[hybrid DFT (HSE06)] V_O + 2 N (replacing 2 O beside the vacancy) near the a-InGaZnO₄/a-SiO₂ interface (model no. 2), a-InGaZnO₄ side of interface 2, d = 1.3 Å (remark: one site in one model; this method missed its lab check): ε(+2/0) − E_VBM, a-InGaZnO₄ = 1.33 eV